| Formula | Symmetry | System | Theory | Remark | Result | experiment |
|---|---|---|---|---|---|---|
| In₃Al₂B₃P₈ | P222 | - | r2SCAN | - | ρ_calc 3.800 g/cm^3; average distance from each atom to its closest neighbor 2.177 Å; lattice constant a 5.218 Å; cell parameter along the b axis 5.261 Å; cell length c 10.80 Å; average distance from In to its 4 nearest neighbors 2.481 Å | - |
| NiAl | P3m1 | (112̄0) facet, thickness t = 6.8 Å | r2SCAN | - | density of electronic states g(E) within roughly 0.2 eV on either side of the Fermi level 0.635 states/eV per atom | - |
| Pb₃Zr₂TiO₉ | Cm | point defect Ag_Pb (7-fold site), 1 in every 9 substituted | r2SCAN | - | lattice constant a 5.808 Å; cell parameter along the b axis 17.20 Å; cell length c 4.193 Å; average distance from the dopant site to its 7 nearest neighbors 2.579 Å; change in average atomic volume -0.525 % | - |
| Ag₉Cu | P4/mmm | (101) facet, thickness t = 11.3 Å | HSEsol | - | calculated bandgap energy 0.00 eV | - |
| LaPdAuIn | R3m | - | r2SCAN | - | lattice constant a 4.752 Å; cell length c 14.22 Å | - |
| SrCa₃Pt | Pm3̄m | point defect Ag_Pt, with 12.5% silver | r2SCAN | - | density of electronic states g(E) within roughly 0.4 eV on either side of the Fermi level 0.675 states/eV per atom | - |
| PuO | R3̄m | point defect Va_O⁰, supercell of 28 atoms | PBEsol | - | net spin magnetisation per cell 0.000 Bohr magnetons; largest atomic spin magnetic moment 4.269 Bohr magnetons | - |
| AgZn2TlS4 | I-42m | - | HSE06 | - | V/N 22.6 Å3/atom | - |
| In₄NP₃ | - | (112̄0)-oriented film, approximately 10 Å thick, with Sb on the outermost P sites | PBEsol | - | electron affinity 4.29 eV | - |
| Y2Pt | Pnma | - | WC | - | density of electronic states g(E) within roughly 0.4 eV on either side of the Fermi level 0.938 states/eV per atom | - |
| In2SeS | P63mc | sheet, 2 layers | rVV10 | - | cleavage energy 0.34 J/m^2 | - |
| Mo₂Zn | P3̄m1 | (101̄0) facet, thickness t = 7.7 Å | r2SCAN | - | average distance from each atom to its closest neighbor 2.480 Å; vertical distance between the film's topmost and bottommost nuclei 5.831 Å; minimum nearest-neighbour distance 2.391 Å | - |
| SrIrZnO5 | C2/c | neutral Sr-on-Zn antisite, 32-atom cell, from the pure elements | r2SCAN | doubtful | energy of formation -1.17 eV | - |
| Ca2Pd6Sn | P-3 | neutral Pd vacancy, 27-atom cell, from the pure elements | PBEsol | - | energy of formation 1.27 eV | - |
| AlB2-type TiB2 | P6/mmm | - | HSE06 | - | calculated bandgap energy 0.00 eV | band gap 0 eV (a metal, no gap) |
| Ga₇P₃As₄ | Imm2 | point defect Be_Ga (site 4 of 7), 1 in every 14 substituted | PET-OMat-S (machine-learned potential) | - | ΔE_sub 0.57 eV | - |
| Cs₂PbGeBr₆ | I4/mmm | point defect Cl_Br, 1 in every 18 substituted | HSE06 | - | ΔE_sub -0.30 eV | - |
| LaYBi | P4/nmm | - | r²SCAN+SOC | - | density of electronic states g(E) within roughly 0.2 eV on either side of the Fermi level 0.854 states/eV per atom | - |
| V₃Co₇ | C2/m | (100) facet, thickness t = 6.2 Å | PBEsol | doubtful | calculated bandgap energy 0.00 eV | - |
| YSi₃ | I4/mmm | point defect Sc_Y (17-fold site), 1 in every 8 substituted | PBEsol+SOC | - | ΔE_sub 0.42 eV | - |
| Au₂GeBi₂ | P1̄ | - | SevenNet-l3i5 (machine-learned potential) | - | V/N 24.7 Å3/atom | - |
| GeSb2Se2Te2 | Cm | Bi substituting for Te (next to 3 Ge and 3 Sb), 1 in 12 | r2SCAN | doubtful: it includes the strain energy of another functional's geometry | ΔE_sub 0.69 eV | - |
| filled skutterudite Co₄SnSb₁₂ | - | point defect Sb_Co⁰, supercell of 34 atoms | r²SCAN+rVV10 | - | density of electronic states g(E) within roughly 0.4 eV on either side of the Fermi level 0.388 states/eV per atom | - |
| Ni₃Cu | R3̄m | (112̄0) facet, thickness t = 3.7 Å | r2SCAN | doubtful: it includes the strain energy of another functional's geometry | surface energy σ 2.26 J/m^2 | - |